Within rSCAN, AgBr3 in R-3m, no. 166 is found to have a ΔH_f of -0.35 eV/atom.
Within DFT (PBEsol), RbAuSe2O8 in P-1, no. 2 is found to have a ΔH_f of -0.76 eV/atom.
ordered NaGaSe1.5Te0.5 in C2, no. 5 was studied in LAK (remark: doubtful: it includes the strain energy of another functional's geometry), where its ΔH_f equals -0.94 eV/atom.
Sc2RhZn in P4/mmm, no. 123 was studied in MACE-MPA-0 (machine-learned potential), where its ΔH_f equals -0.70 eV/atom.
Within r2SCAN meta-GGA, BaIn2P2 in R-3m, no. 166 is found to have a ΔH_f of -0.76 eV/atom.
FeCu3C6N6 in P-31m, no. 162 was studied in PET-OMat-S (machine-learned potential) (remark: doubtful: it relaxed to a cell whose proportions differ from the given one's by over 8%), where its ΔH_f equals 0.22 eV/atom.
AlSbAs2 in Cm was studied in HSE06 hybrid DFT (remark: doubtful: it includes the strain energy of another functional's geometry), where its ΔH_f equals -0.11 eV/atom.
Within DFT-LDA, KMgCdInSe2S2 in C2 is found to have a ΔH_f of -0.88 eV/atom.
Within DFT-LDA, MgCd2WO6 in R3, no. 146 (remark: doubtful: it includes the strain energy of another functional's geometry) is found to have a ΔH_f of -2.16 eV/atom.
LiZrRhGe in F-43m, no. 216 was studied in WC, where its ΔH_f equals -0.78 eV/atom.
Within HSE06 hybrid DFT, Hf2NbAlC4 in Pmmm is found to have a ΔH_f of -0.54 eV/atom.
LuScBiTe in P1, no. 1 was studied in PET-OMAD-S (machine-learned potential), where its ΔH_f equals -0.91 eV/atom.
Within N12, AuAgSn in F-43m, no. 216 is found to have a ΔH_f of -0.03 eV/atom.
OsTlCl6 in R-3m, no. 166 was studied in AM05 (remark: doubtful: it includes the strain energy of another functional's geometry), where its ΔH_f equals -0.51 eV/atom.
AgCuZnGeSe4 in I-4, no. 82 was studied in DFT (PBEsol), where its ΔH_f equals -0.30 eV/atom.
Within HSE06 hybrid DFT, Ag2ZrSeTe2 in Cmc2_1, no. 36 is found to have a ΔH_f of -0.65 eV/atom.
Sr2Zn3O5 in Immm, no. 71 was studied in mBEEF (remark: doubtful: it includes the strain energy of another functional's geometry), where its ΔH_f equals -2.06 eV/atom.
Within TM, LaAgGa2Al in I-4m2, no. 119 is found to have a ΔH_f of -0.55 eV/atom.
Within r²SCAN+D3(BJ)-ATM, Na2PdO2 in Cmc2_1, no. 36 is found to have a ΔH_f of -1.26 eV/atom.
ordered Cd0.5Hg0.5Se in I-42d, no. 122 was studied in TPSS (remark: doubtful: it includes the strain energy of another functional's geometry), where its ΔH_f equals -0.38 eV/atom.
CaZn2Ga4 in I4/mmm was studied in DFT-LDA (remark: doubtful: it includes the strain energy of another functional's geometry), where its ΔH_f equals -0.21 eV/atom.
Pb2MgSnTe4 in R3m, no. 160 was studied in vdW-DF-C09 (remark: doubtful: it includes the strain energy of another functional's geometry), where its ΔH_f equals -0.48 eV/atom.
ordered GaP0.2As0.4Sb0.4 in R3m, no. 160 was studied in r2SCAN meta-GGA, where its ΔH_f equals -0.32 eV/atom.
Y6Al2O in Fm-3m was studied in DFT (PBEsol), where its ΔH_f equals -0.86 eV/atom.